- Au4InSi (P-1), neutral gold monovacancy (site 4 of 4), 36-atom cell, μi = μi(pure element): DFT-PBEsol E_form 0.52 eV
- PoSbBr (P3m1): HISS+SOC theoretical direct band gap 0.239 eV